When an In atom (bonded to 5 O at 2.10 to 2.26 Å) in amorphous In-Ga-Zn oxide (In:Ga:Zn = 4:1:1) (defect-free, quenched sample 5) is calculated with r2SCAN with semicore states (remark: such values missed their lab check, which had only other elements; a learned potential made the glass), the ¹¹⁵In nuclear quadrupole coupling constant (C_Q) is 291 MHz.
We ran LAK on r2SCAN geometries on an In atom (bonded to 5 O at 2.04 to 2.18 Å) in indium gallium oxide (amorphous, 2 In per 1 Ga) (melt-quench model no. 3, without defects) (remark: such values missed their lab check, which had only other elements; a learned potential made the glass) and found that its ¹¹⁵In nuclear quadrupole coupling constant (C_Q) is 248 MHz.
When an In atom (bonded to 6 O; 2.69 Å from the defect) at interstitial H (charge +1; as a hydroxyl; nearest metals In at 2.4 Å, In at 2.7 Å, In at 2.7 Å, In at 2.8 Å and In at 2.8 Å) in In2O3 with an amorphous structure is calculated with DFT (r2SCAN) (remark: such values missed their lab check, which had only other elements; a learned potential made the glass), the ¹¹⁵In nuclear quadrupole coupling constant (C_Q) is -173 MHz and the EFG tensor asymmetry is 0.85.
We ran HSE06 on r2SCAN geometries on an In atom (with a share of the trapped electrons; neighbours O at 2.09, 2.11, 2.40 and 2.40 Å; nearest metal In at 2.80 Å; 2.63 Å from the defect) at interstitial H (charge -1; as a hydroxyl; nearest metals In at 2.5 Å, In at 2.5 Å, In at 2.6 Å, In at 2.8 Å and Ga at 3.0 Å) in amorphous In-Ga oxide (In:Ga = 1:1) (remark: such values missed their lab check, which had only other elements; a learned potential made the glass; metals trap two of the electrons, and in HSE06 such forms are almost never as stable as charge +1; includes a lasting rearrangement of the glass) and found that its ¹¹⁵In nuclear quadrupole coupling constant (C_Q) is 375 MHz and its EFG tensor asymmetry is 0.81.
When an In atom (bonded to 5 O and 1 H; to 5 O without the defect; 1.80 Å from the defect) at an O vacancy holding one H (charge +1; as H on metal; the missing O was bonded to 3 In and 1 Zn; nearest metals In at 1.8 Å, In at 2.0 Å, Zn at 2.2 Å, In at 2.4 Å and In at 3.4 Å) in indium zinc oxide (amorphous, 5 In per 1 Zn) is calculated with HSE06 on r2SCAN geometries (remark: such values missed their lab check, which had only other elements; a learned potential made the glass; includes a lasting rearrangement of the glass), the ¹¹⁵In nuclear quadrupole coupling constant (C_Q) is -176 MHz.
When an In atom (bonded to 6 O at 2.15 to 2.26 Å) in indium gallium oxide (amorphous, 3 In per 1 Ga) (melt-quench model no. 5, without defects) is calculated with r2SCAN with semicore states (remark: such values missed their lab check, which had only other elements; a learned potential made the glass), the ¹¹⁵In nuclear quadrupole coupling constant (C_Q) is 121 MHz.
When an In atom (bonded to 6 O at 2.09 to 2.37 Å) in indium zinc oxide (amorphous, 2 In per 1 Zn) (melt-quench model no. 3, without defects) is calculated with LAK on r2SCAN geometries (remark: such values missed their lab check, which had only other elements; a learned potential made the glass), the ¹¹⁵In nuclear quadrupole coupling constant (C_Q) is -224 MHz.
When an In atom (bonded to 5 O; 3.20 Å from the defect) at an O vacancy (charge 0; the missing O was bonded to 3 In and 1 Zn; nearest metals In at 1.9 Å, Zn at 1.9 Å, In at 2.1 Å, In at 3.2 Å and Zn at 3.5 Å) in a-InGaZnO (In:Ga:Zn = 3:2:1) is calculated with DFT (r2SCAN) (remark: such values missed their lab check, which had only other elements; a learned potential made the glass; it may ionize in a larger cell), the ¹¹⁵In nuclear quadrupole coupling constant (C_Q) is 321 MHz and the EFG tensor asymmetry is 0.35.
We ran DFT (r2SCAN) on an In atom (bonded to 6 O; to 5 O without the defect; 2.51 Å from the defect) at interstitial H (charge -1; as a hydroxyl; nearest metals Ga at 2.3 Å, Ga at 2.4 Å, In at 2.5 Å, Ga at 2.6 Å and In at 2.9 Å) in a-InGaZnO (In:Ga:Zn = 1:2:1) (remark: such values missed their lab check, which had only other elements; a learned potential made the glass; metals trap two of the electrons, and in HSE06 such forms are almost never as stable as charge +1; includes a lasting rearrangement of the glass) and found that its ¹¹⁵In nuclear quadrupole coupling constant (C_Q) is 231 MHz and its EFG tensor asymmetry is 0.46.
When an In atom (bonded to 5 O; to 6 O without the defect; 2.81 Å from the defect) at an O vacancy holding two H (charge +2; as one H on metal and a hydroxyl; the missing O was bonded to 3 In and 1 Ga; nearest metals Ga at 1.8 Å, In at 2.2 Å, In at 2.5 Å, In at 2.8 Å and In at 3.6 Å) in amorphous In-Ga-Zn oxide (In:Ga:Zn = 10:1:1) is calculated with HSE06 on r2SCAN geometries (remark: such values missed their lab check, which had only other elements; a learned potential made the glass; includes a lasting rearrangement of the glass), the ¹¹⁵In nuclear quadrupole coupling constant (C_Q) is 278 MHz.
When an In atom (bonded to 6 O; 2.67 Å from the defect) at an O vacancy holding two H (charge +2; as one H on metal and a hydroxyl; the missing O was bonded to 2 Ga and 1 Zn; nearest metals Ga at 1.8 Å, Ga at 1.9 Å, Zn at 2.6 Å, Zn at 3.2 Å and Ga at 3.4 Å) in a-InGaZnO (In:Ga:Zn = 1:3:6) is calculated with HSE06 on r2SCAN geometries (remark: such values missed their lab check, which had only other elements; a learned potential made the glass), the ¹¹⁵In nuclear quadrupole coupling constant (C_Q) is -255 MHz.